Computed values

Q: What does r2SCAN meta-GGA give for an O atom (of a hydroxyl; neighbours In at 2.19 Å (which has 6 O), In at 2.21 Å (6 O), In at 2.26 Å (6 O); H at 1.021 Å; 1.02 Å from the defect) at interstitial H (charge +1; as a hydroxyl; nearest metals Ga at 2.5 Å, Ga at 2.6 Å, In at 2.6 Å, In at 2.7 Å and In at 2.7 Å) in a-InGaZnO4 model prepared by cooling at 3 K/ps (remark: such values missed their lab check; a learned potential made the glass)?
A: The quadrupole coupling C_Q of ¹⁷O is -2.76 MHz and the field-gradient asymmetry η is 0.19.